crystal; symmetry; theory; modulus of elasticity in shear [GPa]; Young's modulus [GPa]
rhombohedral AlSbO3; R-3; r2SCAN+rVV10; 35; 86